Calculated properties

1. ZrSnS$_{4}$ (P2/m), free-standing 2D crystal, 2 layers: revPBE electron affinity 6.32 eV
2. BeTa3Ga (Cmmm): PBE D(E) averaged from about 0.4 eV below to about 0.4 eV above E$_{F}$ 0.515 states/eV per atom
3. WC-type MoN (P-6m2), (11-20) surface, 8.6 Å film: PBEsol (remark: doubtful: it includes the strain energy of another functional's geometry) specific surface energy 2.21 J m-2
4. GaAl2As3 (I-4m2), (100) surface, 8.0 Å film: r2SCAN+D3(BJ) calculated lowest direct band-gap energy E$_{dir}$ 1.936 eV